Simulation summary

Sc4AsSb2Bi (P2/m), -2.4% (001) biaxial strain by DFT (r2SCAN) (remark: without LO-TO splitting) => highest phonon wavenumber at q = 0 (without LO–TO splitting) 271 cm-1
CdCaSr4O6 (C2/m) by DFT (PBEsol) => vt (polycrystal) 3.148 km s⁻¹, θD^el 418.7 K
ZnBe3S2Se2 (R3m), -1.5% (0001) biaxial strain by B1WC => calculated band gap 2.49 eV
Ga2Fe2RhCo3 (Fmmm) by DFT (r2SCAN) => volume per atom 12.1 Å3/atom